First-principles data

Within r2SCAN0, Ga2Al2N3As [Cmm2] (remark: doubtful) is found to have a computed band gap of 1.12 eV. CaMgNb2B8 [#71] was studied in HSEsol, where its average volume per atom equals 9.8 Å3/atom. Within r²SCAN, MgCdSe2 [#11] is found to have a lowest zone-center optical phonon frequency (negative if imaginary) of 20.19 cm-1. InAlGaP3 [Cc] was studied in PBEsol (remark: doubtful), where its m_e* equals 0.35 mₑ.